DFT results

r2SCAN predicts that theta-Ni2Si [P63/mmc] has a ΔH_f of -0.48 eV per atom. Experiment gives Ni2Si (anti-PbCl2 type, low-temperature form, Pnma) a formation enthalpy of -132 kJ/mol (298 K).
MACE-MPA-0 (machine-learned potential) gives B2MgN4Si [I-42m] a ΔH_f of -0.81 eV per atom.
PBEsol predicts that GeSi4Sn [P3m1] has a ΔH_f of 0.10 eV per atom.
r²SCAN+rVV10 gives AlCo2V [Fm-3m] a ΔH_f of -0.45 eV per atom.